Calculated properties

A two-dimensional crystal of rhombohedral WSTe in R3m (2L) was studied in r2SCAN+D3(BJ) (remark: doubtful), where its ionization potential equals 3.62 eV.
a (110)-oriented monoclinic Pb₂Ti₃O₈ surface in C2/m (5.3 Å slab) was studied in r²SCAN, where its ionization potential equals 5.84 eV.
The point defect Y_Sc in a sheet of ScI₃ (site fraction 1/8) was studied in LDA, where its ionization potential equals 6.53 eV.
a (112̄0)-oriented rhombohedral Al₃B₂As₅ surface in R3m (5.6 Å slab) was studied in GGA-PBEsol (remark: doubtful: the cell isn't fully relaxed), where its ionization potential equals 4.47 eV.
The (11-20) surface of MgCdSe2 in R-3m (3.9 Å film) was studied in LAK, where its ionization potential equals 5.66 eV.
A two-dimensional crystal of Ge₂Bi₂Se₅ was studied in vdW-DF3-opt2, where its ionization potential equals 5.77 eV.
a (001)-oriented cubic RhBiSe surface in P2₁3 (9.4 Å slab) was studied in HSE06, where its ionization potential equals 4.84 eV.
Within GGA-PBEsol, a (110)-oriented orthorhombic MgZn₂O₃ surface in C222₁ (12.9 Å slab) is found to have an ionization potential of 6.15 eV.
Within r²SCAN, a (010)-oriented orthorhombic Fr₄RbBr₅ surface in Immm (7.3 Å slab) is found to have an ionization potential of 5.82 eV.
Within SCAN+rVV10, a two-dimensional crystal of orthorhombic ScOBr in Pmmn (2L) is found to have an ionization potential of 7.62 eV.
Within r²SCAN, the (100) surface of BiBO3 in P21/c (12.4 Å film) is found to have an ionization potential of 5.95 eV.
a (001)-oriented beta-LiAlH₄ surface (7.8 Å slab) was studied in HSEsol, where its ionization potential equals 7.25 eV.
The point defect V_Se⁰ (site 2 of 2) in a sheet of Zr₃Se₄Te₂ (27-atom host supercell) was studied in HSE06 (remark: doubtful), where its ionization potential equals 4.84 eV.
Within GAM, a (010)-oriented monoclinic HgSn₃SbP surface in P2₁/m (4.0 Å slab) is found to have an ionization potential of 4.22 eV.
a (001)-oriented monoclinic BeTlBr₃ surface in C2/m (10.8 Å slab) was studied in GGA-PBEsol, where its ionization potential equals 6.55 eV.
Within GGA-PBEsol, a (001)-oriented orthorhombic ZrP₂O₇ surface in Pnnm (5.4 Å slab) is found to have an ionization potential of 8.59 eV.
Within HISS+SOC, a (100)-oriented tetragonal Tl₂HgSnTe₄ surface in I4̄2m (8.4 Å slab) is found to have an ionization potential of 5.79 eV.
a (010)-oriented orthorhombic ordered Cd₀.₈Zn₀.₂S₀.₈Se₀.₂ surface in Imm2 (6.1 Å slab) was studied in r2SCAN+D3(BJ), where its ionization potential equals 5.83 eV.
a (112̄0)-oriented rhombohedral GaSb surface in R3̄m (8.7 Å slab) was studied in HSE06, where its ionization potential equals 4.82 eV. When GaSb (F-43m) is measured, the ionisation energy is 4.71 eV (photothreshold).
Within GGA-PBEsol, a (112̄0)-oriented rhombohedral CsClF₆ surface in R3̄ (7.9 Å slab) is found to have an ionization potential of 8.02 eV.
A two-dimensional crystal of GaAlSe₃ was studied in LDA, where its ionization potential equals 6.25 eV.
a (001)-oriented monoclinic MgSe₂ surface in C2/m (9.7 Å slab) was studied in HSE06, where its ionization potential equals 6.36 eV.
a (112̄0)-oriented trigonal ZnBi₂O₆ surface in P3̄1m (10.9 Å slab) was studied in r2SCAN+D3(BJ), where its ionization potential equals 8.06 eV.
The (010) surface of Mn2Ag2AlS6 in C2/m (10.1 Å film) was studied in HSE06, where its ionization potential equals 5.86 eV.
Within vdW-DF2, the (11-20) surface of In4P2AsSb in P3m1 (6.4 Å film) is found to have an ionization potential of 5.39 eV.
a (001)-oriented orthorhombic Y₂Se₃ surface in Fddd (12.1 Å slab) was studied in GGA-PBEsol, where its ionization potential equals 5.22 eV.
Within LDA, a (100)-oriented tetragonal ordered Cd₀.₆Zn₀.₄Se₀.₂Te₀.₈ surface in I4̄m2 (8.8 Å slab) is found to have an ionization potential of 5.43 eV.
Within TM, a two-dimensional crystal of VTeSe₄ is found to have an ionization potential of 5.01 eV.
Within optB88-vdW, a (010)-oriented monoclinic KHO surface in P2₁/c (7.9 Å slab) is found to have an ionization potential of 3.84 eV.
Within r2SCAN+D4, a (100)-oriented tetragonal In₄GaNAs₄ surface in I4̄ (18.2 Å slab) is found to have an ionization potential of 5.17 eV.
Within r²SCAN, a (112̄0)-oriented rhombohedral KIrF₆ surface in R3̄m (11.4 Å slab) is found to have an ionization potential of 7.37 eV.
a (112̄0)-oriented rhombohedral ordered In₀.₅Ga₀.₅O surface in R3̄m (4.5 Å slab) was studied in GGA-PBEsol, where its ionization potential equals 4.34 eV.